Calculated properties

ordered Ba0.25Sr0.75TiO3 (I4mm, no. 107), vanadium on the strontium site by the study of a defect in HSE06 (with r2SCAN's lattice and size correction) => donor ionisation energy EC − ED calculated with HSE06 0.78 eV, min(ET − EV, EC − ET) for the deepest defect level in HSE06 1.67 eV
ordered Mg0.5Zn0.5O (P3m1, no. 156), Mn_{Mg} defect by the study of a defect in HSE06 (with r2SCAN's lattice and size correction) => donor ionisation energy EC − ED calculated with HSE06 2.20 eV, min(ET − EV, EC − ET) for the deepest defect level in HSE06 1.35 eV